Computed values

Calculations on TiSn2S6 [P-31m] with rVV10 yield a C44 of 9.45 GPa and a Poisson's ratio from the Hill-averaged bulk and shear moduli of 0.284.

Calculations on MgCuInSn [P3m1] with DFT (PBEsol) yield an incompressibility of 58 GPa.

Calculations on Ca6PtO8 [Fm-3m] with hybrid DFT (HSE06) yield a calculated smallest valence-to-conduction band gap at the same k-point of 3.590 eV.

Calculations on Si2GeC [P-4m2] with DFT-LDA yield a DOS near EF (about ±0.4 eV) of 0.167 states/eV per atom.